DFT results

monoclinic HgSnAs (mercury tin arsenide) (space group C2, No. 5) was studied in PET-OMat-S (machine-learned potential) (remark: without LO-TO splitting), where its highest optical phonon frequency at Γ equals 222 cm⁻¹. Within DFT (PBEsol), BaLaMn2S5 (space group P4/mmm) (remark: without LO-TO splitting) is found to have a highest optical phonon frequency at Γ of 343 cm⁻¹. Ti2NbGa2 (space group P4/mbm) was studied in PET-OMat-S (machine-learned potential) (remark: without LO-TO splitting), where its highest optical phonon frequency at Γ equals 325 cm⁻¹. CeGd2In3 (space group P4/mmm) was studied in PET-OMat-S (machine-learned potential) (remark: without LO-TO splitting), where its highest optical phonon frequency at Γ equals 127 cm⁻¹. Al3PAsSb (space group P3m1) was studied in DFT (PBEsol) (remark: without LO-TO splitting), where its highest optical phonon frequency at Γ equals 425 cm⁻¹. Within MACE-MPA-0 (machine-learned potential), hexagonal Zr4AuAsO2 (space group P-6m2, No. 187) (remark: without LO-TO splitting) is found to have a highest optical phonon frequency at Γ of 340 cm⁻¹. monoclinic CaTa2O6 (calcium tantalum oxide) (space group C2/m, No. 12) was studied in MACE-MPA-0 (machine-learned potential) (remark: without LO-TO splitting), where its highest optical phonon frequency at Γ equals 810 cm⁻¹. trigonal Ge6SSe3Te2 (space group P3m1, No. 156) was studied in PET-MAD-S 1.6 (machine-learned potential) (remark: without LO-TO splitting), where its highest optical phonon frequency at Γ equals 252 cm⁻¹. Within PET-MAD-S 1.6 (machine-learned potential), trigonal Hg4S2SeTe (space group P3m1, No. 156) (remark: without LO-TO splitting) is found to have a highest optical phonon frequency at Γ of 269 cm⁻¹. orthorhombic Sr3PtAl2InGe2 (space group Amm2, No. 38) was studied in PET-OMAD-S (machine-learned potential) (remark: without LO-TO splitting), where its highest optical phonon frequency at Γ equals 282 cm⁻¹. Within SevenNet-l3i5 (machine-learned potential), orthorhombic SnGe3Se3Te (space group Amm2, No. 38) (remark: without LO-TO splitting) is found to have a highest optical phonon frequency at Γ of 178 cm⁻¹. rhombohedral VSiO2 (space group R-3m, No. 166) was studied in DFT (PBEsol) (remark: without LO-TO splitting), where its highest optical phonon frequency at Γ equals 649 cm⁻¹.